First-principles data

Task: estimate the r2SCAN+rVV10 result for SrCaSb (space group I4/mmm, tetragonal).
Answer: E_f -1.13 eV per atom

Task: estimate the MS2 result for Ta3W2Mo (space group P3m1).
Answer: density of electronic states g(E) within roughly 0.2 eV on either side of the Fermi level 0.764 states/eV per atom

Task: estimate the DFT-r2SCAN result for ZnBiAsSe (space group R3m, rhombohedral).
Answer: mass density 5.992 g cm⁻³, average distance from each atom to its closest neighbor 2.549 Å, a-axis lattice constant 4.033 Å, c-axis length 25.27 Å and ⟨dNN⟩ (Bi site, 4-fold coordination) 2.996 Å

Q: What does BEEF-vdW give for Ti₈FeRuPd₂ (space group I4/mmm, tetragonal)?
A: The E_f is -0.39 eV per atom.

Task: estimate the DFT-r2SCAN result for BaAuGe (space group P6̄m2, hexagonal).
Answer: basal-plane resistivity scaling figure of merit (ρ0λ) 12.85 10⁻¹⁶ Ω m² and ρ × λ parallel to the c axis 53.44 10⁻¹⁶ Ω m²

Task: estimate the DFT-HSE06 result for low-pressure magnesium boron nitride (+0.75% biaxial strain in the (0001) plane).
Answer: calculated minimum direct band gap 2.502 eV, elastic strain energy 0.962 meV atom⁻¹ and half-trace of the in-plane stress tensor (compression negative) 1.635 GPa

Task: estimate the PET-OMat-S (machine-learned potential) result for Y₂Sc₂InN₅ (space group Immm, orthorhombic) (remark: without LO-TO splitting).
Answer: ω_max(Γ) 584 cm^-1

Task: estimate the DFT-r2SCAN result for Ca₂BN₂Br (space group R3̄m, rhombohedral).
Answer: wavenumber of the lowest-lying optical phonon at the Brillouin zone centre (negative if imaginary) 78.17 cm^-1, Tr(κL)/3 at 300 K 6.973 W m⁻¹ K⁻¹, κph(300 K) perpendicular to the c axis 8.365 W m⁻¹ K⁻¹, c-axis phonon thermal conductivity κph at T = 300 K 4.191 W m⁻¹ K⁻¹ and κl,avg (300 K, no isotope scattering) 7.155 W m⁻¹ K⁻¹

Task: estimate the r2SCAN+D3(BJ) result for TaPt₂S₃Se₃ (space group P3m1, trigonal).
Answer: a-axis lattice constant 3.563 Å, c-axis length 16.84 Å, mass density 8.113 g cm⁻³, average distance from each atom to its closest neighbor 2.462 Å, shortest Pt–neighbor distance in the first coordination shell 2.399 Å and maximum first-shell Pt–neighbour separation r_max 2.474 Å

Q: What does DFT-HSE06 give for In₂Al₅As₆P (space group R3m, rhombohedral)?
A: The electron band mass is 0.33 mₑ.

Task: estimate the GFN1-xTB (tight binding) result for Ga₄N₃As (space group P3m1, trigonal) (+1.5% biaxial strain in the (10-10) plane).
Answer: elastic strain energy 3.263 meV atom⁻¹ and half-trace of the in-plane stress tensor (compression negative) 2.192 GPa

Q: What does LDA+U give for KLiZnTe2 (space group P3m1) (remark: without LO-TO splitting)?
A: The ω_max(Γ) is 350 cm^-1.

Task: estimate the vdW-DF-cx result for PbMg₄SeTe₄ (space group I4/mmm, tetragonal) (at 6 GPa).
Answer: atomic volume 24.2 Å3/atom

Q: What does DFT-HSE06 give for Sr₂AlTaO₆ (strontium aluminum tantalate) (space group P4/mmm, tetragonal)?
A: The E_f is -3.16 eV per atom.

Q: What does AK13 give for SiC (silicon carbide) (space group Imm2, orthorhombic)?
A: The calculated minimum direct band gap is 2.527 eV.
Experimentally, SiC (3C, F-43m) has a smallest direct gap of 6.0 eV (298 K).

Task: estimate the DFT-PBEsol result for Li₂Al₂SeS₃ (space group C2, monoclinic).
Answer: atomic volume 20.3 Å3/atom

Q: What does PET-MAD-S 1.6 (machine-learned potential) give for CsNaSeF₆ (space group P312, trigonal) (+1% biaxial strain in the (0001) plane)?
A: The atomic volume is 20.4 Å3/atom.

Task: estimate the rev-vdW-DF2 result for SrAu₄In (space group F4̄3m, cubic).
Answer: atomic volume 21.4 Å3/atom

Task: estimate the optB88-vdW result for BaTiN₂ (space group P4/nmm, tetragonal).
Answer: hole eff. mass (directional harmonic avg.) 0.716 mₑ

Task: estimate the PET-OMat-S (machine-learned potential) result for ZrTaSi2 (space group Pmc21).
Answer: shear modulus (VRH average) 100.5 GPa, aggregate Young's modulus Y (VRH) 251.0 GPa, maximum phonon frequency at Γ (simulation cell) 421.4 cm^-1, Poisson's ratio (Voigt–Reuss–Hill average) 0.249, longitudinal sound speed in the polycrystalline material 6.018 km/s and speed of sound (shear waves, polycrystal) 3.478 km/s

Q: What does AM05 give for HfZr₂ (space group P6/mmm, hexagonal)?
A: The density of electronic states g(E) within roughly 0.2 eV on either side of the Fermi level is 0.774 states/eV per atom and the Fermi velocity averaged over the Fermi surface is 3.764 10⁵ m/s.

Task: estimate the r2SCAN+D3(BJ)+SOC result for CaCd₃Al (space group I4mm, tetragonal) (at 2 GPa).
Answer: atomic volume 22.6 Å3/atom

Task: estimate the DFT-HSE06 result for BaAgCuZn (space group R3m, rhombohedral) (remark: doubtful: it includes the strain energy of another functional's geometry).
Answer: E_f -0.15 eV per atom

Task: estimate the DFT-r2SCAN result for Sn₂MoS₃Te₃ (space group P3m1, trigonal) (remark: doubtful: it includes the strain energy of another functional's geometry).
Answer: E_f -0.22 eV per atom

Task: estimate the EAM (force field) result for Ru (ruthenium) (+2% uniaxial strain along [1-100]).
Answer: wavenumber of the lowest-lying optical phonon at the Brillouin zone centre (negative if imaginary) 182.0 cm^-1

Q: What does PET-OMAD-S (machine-learned potential) give for SrBaNI (space group P6₃mc, hexagonal)?
A: The wavenumber of the lowest-lying optical phonon at the Brillouin zone centre (negative if imaginary) is 30.02 cm^-1, the Tr(κL)/3 at 300 K is 1.422 W m⁻¹ K⁻¹, the κph(300 K) perpendicular to the c axis is 1.690 W m⁻¹ K⁻¹, the c-axis phonon thermal conductivity κph at T = 300 K is 0.887 W m⁻¹ K⁻¹ and the κl,avg (300 K, no isotope scattering) is 1.423 W m⁻¹ K⁻¹.

Task: estimate the PET-OMat-S (machine-learned potential) result for MgZn₄Te₂Se₃ (space group P1, triclinic).
Answer: E_f -0.69 eV per atom

Task: estimate the r2SCAN+D3(BJ) result for HfTi2S5Se (space group P3m1).
Answer: wavenumber of the lowest-lying optical phonon at the Brillouin zone centre (negative if imaginary) 23.76 cm^-1

Q: What does DFT-HSE06 give for Sr₂PdPtGe₆ (space group Amm2, orthorhombic)?
A: The density of electronic states g(E) within roughly 0.4 eV on either side of the Fermi level is 0.288 states/eV per atom, the shear modulus (VRH average) is 34.99 GPa, the aggregate Young's modulus Y (VRH) is 92.04 GPa, the maximum phonon frequency at Γ (simulation cell) is 237.4 cm^-1, the Poisson's ratio (Voigt–Reuss–Hill average) is 0.315 and the longitudinal sound speed in the polycrystalline material is 4.199 km/s.

Q: What does BEEF-vdW give for CaPtBi2 (space group P-6m2)?
A: The atomic volume is 30.3 Å3/atom.

Task: estimate the r2SCAN+D3(BJ)-ATM result for Li3Zn (space group Fm-3m).
Answer: E_f -0.09 eV per atom

Task: estimate the DFT-r2SCAN result for SnGeSi₄ (space group Imm2, orthorhombic).
Answer: a-axis lattice constant 3.995 Å, unit cell dimension b 4.000 Å, c-axis length 17.05 Å, mass density 3.702 g cm⁻³ and average distance from each atom to its closest neighbor 2.425 Å